DFT results

formula & symmetry & method & calculated Kane parameter Ep for the transition across the lowest direct bandgap [eV] & calculated optical absorption edge minus bandgap [eV] \\
\hline
InLiK2P2 & Ibam & r²SCAN+rVV10 & 2.18 & 0.18 \\